First-principles data

When hexagonal GST225 is calculated with DFT-HSE06, the calculated band-gap energy is 0.53 eV. Measurements on it find an optical gap of 0.5 eV (hexagonal).
We ran r2SCAN+U on Rb7Na4AgCe4F24 (space group P1) (remark: the magnetic order is undecided) and found that its maximum local moment m_max is 0.93 Bohr magnetons, its saturation magnetization is 0.06 T and its energy of the lowest non-ferromagnetic order relative to the ferromagnetic state is 0.0 meV per magnetic atom.